Computed values

r2SCAN run on TiNb2C3(10-1) slab in #12, terminated by TiNb2C3 over TiNb2C3 finished: work function Φ = 3.63 eV
r2SCAN run on SrMgZnGe2(103) slab in #119, terminated by Mg over Ge finished: work function Φ = 3.53 eV